Computed values

r²SCAN predicts that an O atom (bonded to 1 Ga and 2 Zn; 3.91 Å from the defect) at an O vacancy holding one H (charge +1; as H on metal; the missing O was bonded to 2 Ga and 1 Zn; nearest metals Ga at 1.7 Å, Zn at 3.0 Å, Ga at 3.0 Å, Ga at 3.2 Å and Ga at 3.5 Å) in amorphous Ga-Zn mixed oxide with a molar Ga-to-Zn ratio of 2:1 (remark: not checked against measurements; a learned potential made the glass; includes a lasting rearrangement of the glass; without the cell's charged background, about 0.2 eV higher per unit of positive charge; with the core hole its sign may differ) has an initial-state O 1s core-level binding energy shift relative to the O average in the defect-free film of -0.29 eV and an O 1s BE shift (initial state only, same atom, defective minus pristine) of -0.06 eV.
r2SCAN on r2SCAN+rVV10 geometries predicts that a surface O atom (bonded to H and Zn, and to Si of the adsorbate; donating an H bond to O; 0.6 Å above the adsorbate-free surface's top heavy atom) beside intact adsorbed SiH2I2 on hydroxylated wurtzite ZnO(0001), with 5.6 bridging OH per nm² (coverage 0.92 per nm²) (remark: the slab has an unscreened polarization field; at best metastable, as a reacted form is lower; a bond of the surface opens) has a ground-state Bader charge of O of -1.49 e and a Bader charge on core-ionised O, counting the hole's positive charge of -0.92 e.
transition-state theory on HSE06-D3(BJ)//r2SCAN+rVV10 with a ωB97M-V cluster correction gives the reaction O-H* + O-Pd(hfac)* → (O)2Pd* + Hhfac (later ligand exchange; following O-H* + Pd(hfac)2 → O-Pd(hfac)* + Hhfac; the grafted Pd is bonded to one O and one OH of the surface) on a-SiO2 surface with an areal OH density of 4.1 × 10¹⁴ cm⁻² (A_cell = 1.45 nm²) (remark: r2SCAN+rVV10 missed its lab check on barriers; may be largely strain; one patch of a glass that a learned potential made; the products lie above the transition state) a log10 of the unimolecular rate constant in s⁻¹ from the start of the path, 100 °C of -6.0, a log10 of the unimolecular rate constant in s⁻¹ from the start of the path, 200 °C of -2.0, a log10 of the unimolecular rate constant in s⁻¹ from the start of the path, 300 °C of 0.6 and a log10 of the unimolecular rate constant in s⁻¹ from the start of the path, 400 °C of 2.4.
r²SCAN gives SiC (space group F-43m, cubic) (uniaxial tension along [100] superimposed on a constant hydrostatic pressure of 4 GPa, other stress components relaxed, stress and strain relative to the hydrostatic state) a σ_true (tension, ε = 15%) of 58.7 GPa, a σ_true (tension, ε = 17.5%) of 67.9 GPa, a σ_true (tension, ε = 20%) of 76.5 GPa, a σ_true (tension, ε = 22.5%) of 84.2 GPa, a σ_true (tension, ε = 25%) of 91.0 GPa and a σ_true (tension, ε = 27.5%) of 96.8 GPa.
HISS gives the Al(Hf)–Al(Hf) complex in baddeleyite-type HfO2 (net spin moment: 1 μB for charge -1, 0 μB for charge -2, metastable defect configuration for charge -2) (remark: one charge is never the lowest (negative U); such values missed their lab check) a Franck–Condon shift dFC in charge state -1, from the geometry of charge state -2 of 1.51 eV and a Franck–Condon shift dFC in charge state -2, from the geometry of charge state -1 of 2.13 eV.
HSE06 on r2SCAN geometries predicts that an O atom (bonded to 2 Ga and 1 Zn; 3.91 Å from the defect) at an O vacancy holding one H (charge +1; as H on metal; the missing O was bonded to 2 Ga and 1 Zn; nearest metals Ga at 1.9 Å, Ga at 1.9 Å, Zn at 2.3 Å, Zn at 3.6 Å and Zn at 3.7 Å) in a-In–Ga–Zn–O with cation ratio In:Ga:Zn = 1:4:1 (remark: such values missed their lab check; a learned potential made the glass) has a ¹⁷O quadrupolar coupling constant C_Q of 5.99 MHz.
harmonic transition-state theory on RPBE//rev-vdW-DF2 gives Mo(CH2CHCHCH2)2(CH2CHCHCH)* → Mo(CH2CHCHCH2)2* + CH2CHCHCH* on Mo(110) a log10(k1/s⁻¹), forward step, T = 200 °C of -6.3, a log10(k1/s⁻¹), forward step, T = 300 °C of -2.8, a log10(k1/s⁻¹), forward step, T = 400 °C of -0.3 and a log10 of the reverse rate constant in s⁻¹ at 300 °C, per site at unit coverages of -4.0.
ωB97M-V/SMD//B3LYP-D4 gives the rupture by HF in an aqueous medium of the silicon-silicon bond in the Si(OH)3-Si(SiH3)(GeH3)2 cluster used to model SiGe (3 extra explicit H2O, [etchant] = 1 M, associative pathway) (remark: this method missed its lab check) an Eel(reactant complex) − Eel(separated reactants) of -42.3 kJ/mol, an electronic energy of TS1 (Si–F bond formation and H transfer) relative to the separated reactants of -14.8 kJ/mol, an electronic energy ΔE of the first intermediate (an adduct) with the separated reactants as zero of -33.5 kJ/mol, an Eel(TS2, Si–Si breaking) − Eel(separated reactants) of -11.7 kJ/mol, an electronic energy of the bond-cleaved second intermediate (new substituent at the center) measured from the reactants at infinite separation of -29.6 kJ/mol and a TS3 electronic energy (H transfer, vs. free reactants) of -19.5 kJ/mol.
transition-state theory with Eckart tunneling on CCSD(T)//ωB97X-D3(BJ) predicts that the gas-phase protolysis SiCl(CH3)3 + HBr → SiBr(CH3)3 + HCl (remark: the same calculation in ωB97M-V missed its lab check on rates; its basis overbinds saddles with such heavy atoms, so the barrier is probably too low) has a log₁₀ of the second-order rate constant (cm³ molecule⁻¹ s⁻¹) in the infinite-pressure limit at 100 °C of -34.9, a log₁₀ of the second-order rate constant (cm³ molecule⁻¹ s⁻¹) in the infinite-pressure limit at 200 °C of -30.3, a log₁₀ of the second-order rate constant (cm³ molecule⁻¹ s⁻¹) in the infinite-pressure limit at 300 °C of -27.2 and a log₁₀ of the second-order rate constant (cm³ molecule⁻¹ s⁻¹) in the infinite-pressure limit at 400 °C of -25.1.
r²SCAN gives an In atom (bonded to 5 O at 2.04 to 2.12 Å) in amorphous In-Ga-Zn oxide (In:Ga:Zn = 2:1:2) (defect-free, quenched sample 6) (remark: such values missed their lab check, which had only other elements; a learned potential made the glass) a ¹¹⁵In nuclear quadrupole coupling constant (C_Q) of 232 MHz and an EFG tensor asymmetry of 0.30.
rev-vdW-DF2 gives the reaction Zr(CH3CH(CH2)CH3)Cp2Cl* → ZrCp2Cl* + CH3CH(CH2)CH3* on Al-terminated D023-ZrAl3(110) (remark: this method missed its lab check; the saddle is mainly another motion than the bond's breaking) a reaction barrier measured from the adsorbed reactant of 0.46 eV.
LAK + Landauer transport predicts that Mg at the Σ3 (111)[1-10] symmetric tilt grain boundary in bcc W (substituting for W, 1.44 solute atoms per nm²) (remark: the same calculation in r2SCAN missed its lab check on pure metals' clean boundaries; may not be converged) has a solute-induced increase in specific grain boundary resistance of -0.010 fΩ m², an areal resistance of 1.66 fΩ m², a mean electron reflection probability of 55.1 % and a conductance per area from the Landauer formula of 0.3313 ×10¹⁵ S/m².
PBEsol ΔSCF on r2SCAN+rVV10 geometries predicts that a Hf atom (in C6H16HfN2; bonded to 2 N, and to 3 O of the surface) of the adsorbed product of the step O-H* + O-Hf(NEtMe)3* → (O)2Hf(NEtMe)2* + HNEtMe (earlier: Hf(NEtMe)4 binds at O-H and loses NEtMe as HNEtMe) on am-InGaZnO4 with a surface OH concentration of 6.9 per nm² (adsorbate coverage of 0.86 per nm²) (remark: not checked against measurements; one small patch, and a learned potential made the glass; the surface is metastable, as it has a lower form; the product may have lower forms; less sure for a transition metal in a compound) has a ΔBE(Hf 4f7/2) vs. Hf bonded to 4 N in Hf(NEtMe)4(g) of 0.45 eV.
r²SCAN gives Si_2O≡Si dangling bond near the Si(001)/HfSiO4 interface (0.6 Å into the Si from interface 2, the lower (001) face of Si against HfSiO4, total charge 0, reaction: Si-H + H2O → Si-OH + H2) (remark: one path at one site in one model; only H's modes are counted; not checked against measurements) a ZPE correction to the forward barrier (H) of -0.187 eV, a change in forward barrier height due to zero-point energy, deuterated of -0.132 eV, a zero-point correction to the reverse barrier with hydrogen of -0.044 eV, a ZPE correction to the reverse activation energy (D) of -0.031 eV, a ZPE(final state) − ZPE(initial state), H isotope of -0.143 eV and a change in reaction energy due to zero-point energy, deuterated of -0.101 eV.
r²SCAN predicts that polar orthorhombic (Pca21) HfO2 with Y on 12.5% of the cation sites and compensating vacancies on 3.12% of the O sites ((001) film at 0% biaxial strain, one quasi-random Hf28Y4O62 cell, uniform polarization reversal with oxygen crossing the cation planes, through Pbcm) (remark: the same calculation in r2SCAN+rVV10 missed its lab check; real films switch at far lower fields) has an ideal coercive field from the steepest point of the switching energy profile, forward of 22.0 MV/cm and an intrinsic coercive field from the maximum slope of the switching path, backward of 31.1 MV/cm.
r2SCAN with HSE06 band edges gives Hf(La) in bixbyite La2O3 (Wyckoff 8a site with 6 O neighbours, mean distance 2.45 Å, chemical potentials set to the elemental phases) (remark: a lower state may be missing; not checked against measurements) a formation energy with the Fermi level at midgap of -0.79 eV and a lowest-formation-energy charge state at midgap of 1 e.